Q: What does rMS-RPBEl give for a P_Te center in BiLaTeY (R3m) (site fraction 1/7) (remark: doubtful: it includes the strain energy of another functional's geometry)?
A: The energy of substitution is -0.3 eV.

Q: What does HSE give for a Rh_In center in delafossite AgInO2 (R-3m) (site fraction 1/7) (remark: doubtful: it includes the strain energy of another functional's geometry)?
A: The energy of substitution is 1.6 eV.

Task: estimate the MACE-MPA-0 (machine-learned potential) result for an Al_In center in In2Mg6Rh (P31m) (site fraction 1/12).
Answer: energy of substitution 0.3 eV

Q: What does PET-OMat-S (machine-learned potential) give for a Cl_Se center (next to 2 Cd and 2 Hg) in Cd2HgSe2Te (Cm) (site fraction 1/12)?
A: The energy of substitution is -0.7 eV.

Task: estimate the PET-OMat-S (machine-learned potential) result for a Ge_P center in HgNaO4P (Cmcm) (site fraction 1/4).
Answer: energy of substitution 4.7 eV

Q: What does HSE give for an In_Sn center (next to 3 Si and 1 Sn) in ordered Sn0.1875Ge0.0625Si0.75 (Cm) (site fraction 1/9) (remark: doubtful: it includes the strain energy of another functional's geometry)?
A: The energy of substitution is 0.3 eV.

Task: estimate the r²SCAN result for Ge substituting for Sn in MgGa2SnN4 (I-42m) (1 in 4).
Answer: energy of substitution -0.9 eV

Task: estimate the r²SCAN result for an O_N center in IrN3Sr3 (P63/m) (site fraction 1/12).
Answer: energy of substitution -2.8 eV

Task: estimate the MACE-MPA-0 (machine-learned potential) result for a C_N center (next to 4 Hf and 2 Zr) in Hf2N4TiZr (P4/mmm) (site fraction 1/16).
Answer: energy of substitution 1.3 eV

Q: What does MACE-MPA-0 (machine-learned potential) give for Co substituting for Ni in Mn2Rh9Ni (P4/mmm) (1 in 4)?
A: The energy of substitution is 0.1 eV.

Q: What does PET-OMat-S (machine-learned potential) give for a Te_Sb center in CdSb2 (I4122) (site fraction 1/16)?
A: The energy of substitution is -0.1 eV.

Task: estimate the MACE-MPA-0 (machine-learned potential) result for a Mn_Rh center in AuBa6Pd2Rh (R3) (site fraction 1/4).
Answer: energy of substitution 1.9 eV

Q: What does MACE-MPA-0 (machine-learned potential) give for C substituting for N in Hf4InGaN2 (P-6m2) (1 in 8)?
A: The energy of substitution is 1.3 eV.

Task: estimate the r2SCAN-L result for a Nb_Ti center in Al5RuTi (P4/mmm) (site fraction 1/4) (remark: doubtful: it includes the strain energy of another functional's geometry).
Answer: energy of substitution 0.3 eV

Task: estimate the r2SCAN+rVV10 result for a Cd_W center in W (site fraction 1/32).
Answer: energy of substitution 2.3 eV

Task: estimate the GGA-PBEsol result for Cu substituting for Mn in CsLiMnTe2 (I-4m2) (1 in 5) (remark: not the ground state).
Answer: energy of substitution 0.1 eV

Task: estimate the r²SCAN result for a Cu_Ni center in η-Ni2OTi4 (site fraction 1/8).
Answer: energy of substitution 0.6 eV

Q: What does PET-OMat-S (machine-learned potential) give for a Hg_Ga center (next to 5 Ga, 1 Sn and 6 Ti) in Ga5SnTi4 (P4/m) (site fraction 1/15)?
A: The energy of substitution is 0.9 eV.

Q: What does rVV10 give for a Sb_Te center (next to 3 Ta) in Se6TaTe2W3 (P3m1) (site fraction 1/6)?
A: The energy of substitution is 0.7 eV.

Q: What does SevenNet-0 (machine-learned potential) give for a F_O center in ClIOPb2 (C2/m) (site fraction 1/6)?
A: The energy of substitution is -1.0 eV.

Q: What does GGA-PBEsol give for an As_Sb center (site 4 of 4) in Al2Ga5Sb7 (I-4m2) (site fraction 1/14)?
A: The energy of substitution is -0.2 eV.

Q: What does HSE give for Ni substituting for Si in β-Sr2SiO4 (P21/c) (1 in 4)?
A: The energy of substitution is 8.6 eV.

Task: estimate the N12 result for a Hf_Ca center (14-fold site) in Ca8Mg4Sr (C2/m) (site fraction 1/16) (remark: doubtful: it includes the strain energy of another functional's geometry).
Answer: energy of substitution 2.1 eV

Q: What does PET-OMat-S (machine-learned potential) give for an As_Zn center in O3SiZn (Ibam) (site fraction 1/8)?
A: The energy of substitution is 3.3 eV.

Q: What does PET-OMat-S (machine-learned potential) give for Hg substituting for Tl in CsTlTe (P3m1) (1 in 9) (remark: doubtful: it relaxed to a cell whose proportions differ from the given one's by over 8%)?
A: The energy of substitution is 0.5 eV.

Q: What does GGA-PBEsol give for an O_S center in SSbSc2 (R-3m) (site fraction 1/7)?
A: The energy of substitution is -0.6 eV.

Q: What does LDA give for a Cd_Cu center in Cu2SnTe3 (Cm) (site fraction 1/10) (remark: doubtful: it includes the strain energy of another functional's geometry)?
A: The energy of substitution is 0.0 eV.

Q: What does MS1 give for As substituting for Au in NiAuTe4 (P2/m) (1 in 4) (remark: doubtful: it includes the strain energy of another functional's geometry)?
A: The energy of substitution is 0.4 eV.

Q: What does MS1 give for an As_Al center in AlCTa2 MAX phase (site fraction 1/8) (remark: doubtful: it includes the strain energy of another functional's geometry)?
A: The energy of substitution is 0.9 eV.

Q: What does HSE give for a Ga_Zn center in Au2BaLaZn2 (P-3m1) (site fraction 1/8)?
A: The energy of substitution is -0.3 eV.

Q: What does GGA-PBEsol give for a Pb_Sb center (site 2 of 3) in Ba2Pd3Sb4Y (C222) (site fraction 1/12)?
A: The energy of substitution is 0.6 eV.

Q: What does r²SCAN give for a Na_Mo center in wolframite-type MgMoO4 (site fraction 1/4)?
A: The energy of substitution is 11.9 eV.